Calculated properties

Q: What does DFT-r2SCAN give for Rh₂CuGa₄ (No. 160) (non-spin-polarized)?
A: The calculated energy gap is 0.00 eV.

Task: estimate the DFT-HSE06 result for Ba₂Sr₃CaSi₂O₁₀ (No. 63).
Answer: calculated energy gap 5.43 eV

Q: What does DFT-HSE06 give for Sc7CrO12 (C2/c)?
A: The calculated energy gap is 4.58 eV.

Task: estimate the GW (G0W0 from r²SCAN) result for galena (PbS) (No. 225) (start: r²SCAN).
Answer: calculated energy gap 0.92 eV
Experimentally, PbS (Fm-3m) has a band gap of 0.4 eV (galena).